Q: What does r2SCAN give for AgGaSeS [#9]?
A: The electron Fröhlich coupling constant is 0.354, the binding energy of the electron polaron is 11 meV, the polaron mass for electrons is 0.15 m_0, the Fröhlich polaron coupling constant for holes is 0.708, the hole polaron stabilization energy is 21 meV and the mean polar LO phonon energy is 30 meV.

Q: What does r²SCAN+rVV10 and r²SCAN give for 3R-MoSeS [#160]?
A: The electron Fröhlich coupling constant is 0.024, the binding energy of the electron polaron is 0.81 meV, the polaron mass for electrons is 0.64 m_0, the Fröhlich polaron coupling constant for holes is 0.027, the hole polaron stabilization energy is 0.93 meV and the polaron-renormalized hole effective mass is 0.83 m_0.

Q: What does r2SCAN give for Li2B2Se5 [#15]?
A: The electron Fröhlich coupling constant is 0.841, the binding energy of the electron polaron is 34 meV, the polaron mass for electrons is 0.93 m_0, the Fröhlich polaron coupling constant for holes is 0.870, the hole polaron stabilization energy is 36 meV and the polaron-renormalized hole effective mass is 1.1 m_0.

Task: estimate the r2SCAN result for Sr2PN3 [#64].
Answer: electron Fröhlich coupling constant 1.67, binding energy of the electron polaron 106 meV, polaron mass for electrons 0.75 m_0, Fröhlich polaron coupling constant for holes 2.53, hole polaron stabilization energy 159 meV and polaron-renormalized hole effective mass 2.1 m_0

Q: What does r²SCAN+U give for TiTa3O6 [#148]?
A: The electron Fröhlich coupling constant is 1.88, the binding energy of the electron polaron is 123 meV, the Fröhlich polaron coupling constant for holes is 1.49, the hole polaron stabilization energy is 98 meV and the mean polar LO phonon energy is 64 meV.

Q: What does r2SCAN give for Li4Al3Ge3O12Br [#218]?
A: The electron Fröhlich coupling constant is 2.14, the binding energy of the electron polaron is 147 meV, the polaron mass for electrons is 0.74 m_0, the Fröhlich polaron coupling constant for holes is 14.4 and the mean polar LO phonon energy is 67 meV.

Task: estimate the r2SCAN result for ordered Ga0.25Al0.75N [#6].
Answer: electron Fröhlich coupling constant 0.654, binding energy of the electron polaron 70 meV, polaron mass for electrons 0.33 m_0, Fröhlich polaron coupling constant for holes 1.67, hole polaron stabilization energy 182 meV and polaron-renormalized hole effective mass 2.6 m_0

Task: estimate the r2SCAN result for BaNb2F12 [#1].
Answer: electron Fröhlich coupling constant 32.0, Fröhlich polaron coupling constant for holes 28.9 and mean polar LO phonon energy 39 meV

Q: What does r²SCAN+rVV10 and r²SCAN give for Ba4P2S [#227]?
A: The electron Fröhlich coupling constant is 1.51, the binding energy of the electron polaron is 44 meV, the polaron mass for electrons is 0.62 m_0, the Fröhlich polaron coupling constant for holes is 3.24, the hole polaron stabilization energy is 96 meV and the polaron-renormalized hole effective mass is 4.8 m_0.

Q: What does r²SCAN+rVV10 and r²SCAN give for Ba2ScGaS5 [Cmc21]?
A: The electron Fröhlich coupling constant is 1.86, the binding energy of the electron polaron is 61 meV, the polaron mass for electrons is 0.88 m_0, the Fröhlich polaron coupling constant for holes is 2.62, the hole polaron stabilization energy is 89 meV and the polaron-renormalized hole effective mass is 2.7 m_0.

Task: estimate the r2SCAN result for La2SiO4(CO3) [#2].
Answer: electron Fröhlich coupling constant 12.0, Fröhlich polaron coupling constant for holes 5.94 and mean polar LO phonon energy 56 meV

Task: estimate the r2SCAN result for ilmenite-type CaSnO3.
Answer: electron Fröhlich coupling constant 1.59, binding energy of the electron polaron 115 meV, polaron mass for electrons 0.53 m_0, Fröhlich polaron coupling constant for holes 4.90, hole polaron stabilization energy 371 meV and mean polar LO phonon energy 70 meV

Task: estimate the r2SCAN result for Li3TaO4 [#13].
Answer: electron Fröhlich coupling constant 6.19, Fröhlich polaron coupling constant for holes 5.72 and mean polar LO phonon energy 81 meV

Q: What does r2SCAN give for forsterite (Mg2SiO4) [#62]?
A: The electron Fröhlich coupling constant is 1.86, the binding energy of the electron polaron is 163 meV, the polaron mass for electrons is 0.61 m_0, the Fröhlich polaron coupling constant for holes is 4.47, the hole polaron stabilization energy is 409 meV and the polaron-renormalized hole effective mass is 8.7 m_0.

Q: What does r2SCAN give for Ca(AsF6)F [#2]?
A: The electron Fröhlich coupling constant is 5.48, the binding energy of the electron polaron is 280 meV, the polaron mass for electrons is 5.3 m_0, the Fröhlich polaron coupling constant for holes is 37.4 and the mean polar LO phonon energy is 47 meV.

Task: estimate the r2SCAN result for Cs2Sr2(CO3)3 [I213].
Answer: electron Fröhlich coupling constant 9.64, Fröhlich polaron coupling constant for holes 18.5 and mean polar LO phonon energy 27 meV

Task: estimate the r2SCAN result for Zn2In2O5 [#160].
Answer: electron Fröhlich coupling constant 1.09, binding energy of the electron polaron 60 meV, polaron mass for electrons 0.24 m_0, Fröhlich polaron coupling constant for holes 4.55, hole polaron stabilization energy 257 meV and mean polar LO phonon energy 54 meV

Task: estimate the r2SCAN result for Al4SiO8 [C2/m].
Answer: electron Fröhlich coupling constant 1.71, binding energy of the electron polaron 176 meV, polaron mass for electrons 0.58 m_0, Fröhlich polaron coupling constant for holes 6.53 and mean polar LO phonon energy 101 meV

Task: estimate the r2SCAN result for RbK2TbV2O8 [#164].
Answer: electron Fröhlich coupling constant 5.02, binding energy of the electron polaron 245 meV, polaron mass for electrons 7.0 m_0, Fröhlich polaron coupling constant for holes 7.80 and mean polar LO phonon energy 45 meV

Task: estimate the r²SCAN+rVV10 and r²SCAN result for Ba3TiS5 [I4/mcm].
Answer: electron Fröhlich coupling constant 4.11, binding energy of the electron polaron 107 meV, polaron mass for electrons 5.2 m_0, Fröhlich polaron coupling constant for holes 2.50, hole polaron stabilization energy 64 meV and polaron-renormalized hole effective mass 1.3 m_0

Task: estimate the r2SCAN result for Na5TbMo4O16 [#88].
Answer: electron Fröhlich coupling constant 6.28, Fröhlich polaron coupling constant for holes 8.86 and mean polar LO phonon energy 52 meV

Q: What does r²SCAN+rVV10 and r²SCAN give for SrLaAgTe2Se [#63]?
A: The electron Fröhlich coupling constant is 1.49, the binding energy of the electron polaron is 30 meV, the polaron mass for electrons is 0.91 m_0, the Fröhlich polaron coupling constant for holes is 1.34, the hole polaron stabilization energy is 27 meV and the polaron-renormalized hole effective mass is 0.73 m_0.

Q: What does r2SCAN give for SrMg2ZnF8 [#65]?
A: The electron Fröhlich coupling constant is 5.32, the binding energy of the electron polaron is 239 meV, the polaron mass for electrons is 2.5 m_0 and the mean polar LO phonon energy is 42 meV.

Task: estimate the r2SCAN result for Mg2ZnO3 [#9].
Answer: electron Fröhlich coupling constant 1.18, binding energy of the electron polaron 96 meV, polaron mass for electrons 0.41 m_0 and mean polar LO phonon energy 80 meV